- bare Si(100), with buckled dimers (p(2×2)) versus amorphous Si2N2O with 1.7 NH2, 3.4 OH and 3.4 NH per nm², initial uptake of SiCl4 with no inhibitor, precursor at 10 Pa: transition-state theory on r2SCAN+rVV10 (no better than guessing on published processes) (remark: this method missed its lab check on sticking probabilities; first steps on ideal surfaces, not a film's selectivity; one patch of a glass that a learned potential made; the slab has a lower form; this approach missed its lab check on selectivity; uptake on bare Si may be too low) log10 of the uptake rate on bare Si over that on Si2N2O (400 °C) 1.9, log10 of the uptake rate on bare Si over that on Si2N2O (500 °C) 1.8, log10 of the uptake rate on bare Si over that on Si2N2O (600 °C) 1.8